DFT (LDA) run on Ti3SiC4 [P-43m, No. 215] finished: hole effective mass (harmonic mean over directions) = 1.196 m_e
DFT-PBE run on AlGaZnO4 [R3m], +3% uniaxial strain along [11-20] (remark: doubtful) finished: hole effective mass (harmonic mean over directions) = 1.234 m_e
DFT-PBEsol run on Li2SrTaNbO7 [P4/nmm, No. 129] finished: hole effective mass (harmonic mean over directions) = 1.562 m_e, total energy with respect to the P4/mmm-ordered phase = -0.014 meV atom⁻¹
SCAN run on SiSn [R3m, No. 160], biaxial ε∥ = -1%, (0001) plane finished: hole effective mass (harmonic mean over directions) = 0.135 m_e
rev-vdW-DF2 run on In2VPO8 [Amm2], +3.6% biaxial strain in the (001) plane (remark: doubtful) finished: hole effective mass (harmonic mean over directions) = 1.653 m_e
DFT (LDA) run on Sc2LuAlO6 [R3, No. 146] (remark: doubtful) finished: hole effective mass (harmonic mean over directions) = 2.846 m_e
DFT (LDA) run on SnSb2Te4, 2D sheet, in-plane εxx = εyy = +1.5% finished: hole effective mass (harmonic mean over directions) = 0.363 m_e, strain energy = 2.857 meV atom⁻¹, mean in-plane stress (σxx + σyy)/2 (negative in compression) = 1.566 N/m
rVV10 run on 2H-molybdenum ditelluride [P63/mmc, No. 194], uniaxial [1-100] strain of +1.2% finished: hole effective mass (harmonic mean over directions) = 1.358 m_e, strain energy = 1.187 meV atom⁻¹, stress along the uniaxial loading direction (positive for tension) = 1.187 GPa
revPBE run on Li8Te3O [Pm-3m, No. 221] finished: hole effective mass (harmonic mean over directions) = 0.643 m_e
DFT (LDA) run on Mg3ZnO4 [Cm, No. 8] finished: hole effective mass (harmonic mean over directions) = 2.071 m_e
DFT-PBE run on defect chalcopyrite zinc aluminum selenide, uniaxial [001] strain of -2% finished: hole effective mass (harmonic mean over directions) = 0.430 m_e, strain energy = 1.208 meV atom⁻¹, stress along the uniaxial loading direction (positive for tension) = -0.760 GPa
DFT-PBE run on NaLiB2O4 [C2, No. 5] finished: hole effective mass (harmonic mean over directions) = 3.106 m_e, E − E(I-4 order, 100% unlike pairs) = -2.150 meV atom⁻¹
WC run on CSi3O8 [Cmmm] finished: hole effective mass (harmonic mean over directions) = 1.449 m_e
vdW-DF-cx run on Sr2HfPbO6 [P4/mmm, No. 123] finished: hole effective mass (harmonic mean over directions) = 0.664 m_e
DFT-PBEsol run on TiSi3O8 [Cmmm, No. 65], biaxial ε∥ = -2.4%, (100) plane finished: hole effective mass (harmonic mean over directions) = 1.465 m_e, strain energy = 22.76 meV atom⁻¹, average in-plane stress (tensile positive) = -18.27 GPa
GFN1-xTB (tight binding) run on GeSi5N8 [Pm, No. 6], uniaxial [010] strain of -1.5% finished: hole effective mass (harmonic mean over directions) = 1.880 m_e, strain energy = 2.594 meV atom⁻¹, stress along the uniaxial loading direction (positive for tension) = -4.819 GPa